When Tl2SnAs2O6 in P-3m1 is calculated with r²SCAN+rVV10, the ΔHf is -1.37 eV atom⁻¹. When Al5Mn2Ta in I4/mmm is calculated with DFT-r2SCAN, the ΔHf is -0.31 eV atom⁻¹. We ran DFT-r2SCAN on Ni8Co4Fe in C2/m and found that its ΔHf is -0.02 eV atom⁻¹. We ran DFT-r2SCAN on IrCuBe2 in Fm-3m and found that its ΔHf is -0.41 eV atom⁻¹. When TlBa3OTe in Cmcm (no spin) is calculated with r²SCAN+rVV10, the ΔHf is -1.75 eV atom⁻¹. We ran rev-vdW-DF2 on SnSCNF in Pnma and found that its ΔHf is -0.63 eV atom⁻¹. We ran DFT-r2SCAN on Er2B4C in Immm and found that its ΔHf is -0.70 eV atom⁻¹. When Y3Cu2Ga in P21/m is calculated with r²SCAN+rVV10, the ΔHf is -0.38 eV atom⁻¹. We ran r²SCANh on Al8Ga8As8P7N in P1 and found that its ΔHf is -0.56 eV atom⁻¹. When TiZn2ON2 in Cmc21 is calculated with HSE06+D3, the ΔHf is -1.14 eV atom⁻¹. We ran DFT-r2SCAN on SrPdIn4 in Cmcm and found that its ΔHf is -0.55 eV atom⁻¹. When hafnium triselenide in P21/m is calculated with HSE06+D3, the ΔHf is -1.21 eV atom⁻¹. We ran DFT-r2SCAN on Ti6C3O2 in C2/m and found that its ΔHf is -1.68 eV atom⁻¹. When AlMg2CuS4 in I-42m is calculated with DFT-HSE06, the ΔHf is -1.27 eV atom⁻¹. When MnMgBi2O6 in R3 is calculated with r²SCAN+U, the ΔHf is -1.87 eV atom⁻¹. We ran r²SCAN+rVV10 on MoV2Ti in Immm and found that its ΔHf is -0.04 eV atom⁻¹. We ran r²SCAN+rVV10 on NbAlCa2O6 in Fm-3m and found that its ΔHf is -3.31 eV atom⁻¹. When PtTm4Ge3 in Pmm2 is calculated with DFT-r2SCAN, the ΔHf is -1.07 eV atom⁻¹. We ran r²SCAN+rVV10 on Sn7PtAg16Se16S8 in Pm and found that its ΔHf is -0.23 eV atom⁻¹. When AlFe5Mn2 in P4/mmm is calculated with DFT-r2SCAN, the ΔHf is -0.03 eV atom⁻¹. When CoFe4Ge2 in R-3m is calculated with DFT-r2SCAN, the ΔHf is -0.01 eV atom⁻¹. We ran DFT-PBEsol on lithium arsenide in P63/mmc and found that its ΔHf is -0.71 eV atom⁻¹. As measured, it has a formation enthalpy of -340 kJ/mol. We ran r²SCAN+rVV10 on chalcopyrite lithium gallium telluride and found that its ΔHf is -0.72 eV atom⁻¹. When cubic perovskite NpBaO3 is calculated with DFT-r2SCAN, the ΔHf is -3.39 eV atom⁻¹.